First-principles data

LAK on r2SCAN geometries gives an O atom (bonded to 1 In, 1 Ga and 1 Zn at 1.81 to 2.21 Å) in amorphous InGaZnO₄ (quenched structure 4, no defects) (remark: such values missed their lab check; a learned potential made the glass) a ¹⁷O C_Q of 4.03 MHz.